Computed values

formula  space group  functional  remark  result
PdF3  R-3c  rev-vdW-DF2  open d shells are described poorly without a U  closest F–F separation 2.836 Å; minimum F-Pd distance 2.025 Å
MoOF4  P21/c  rev-vdW-DF2  has imaginary modes  closest F–F separation 2.538 Å; minimum F-Mo distance 1.840 Å; minimum F-O distance 2.703 Å; minimum Mo-O distance 1.661 Å; closest O–O separation 2.997 Å
WO2F2 (tungsten difluoride dioxide)  Cmcm, #63  rev-vdW-DF2  has imaginary modes  closest F–F separation 2.826 Å; minimum F-O distance 2.610 Å; minimum F-W distance 1.868 Å; closest O–O separation 2.716 Å; minimum O-W distance 1.767 Å
TiF2 (titanium difluoride)  Fm-3m, #225  rev-vdW-DF2  open d shells are described poorly without a U  closest F–F separation 2.573 Å; minimum F-Ti distance 2.229 Å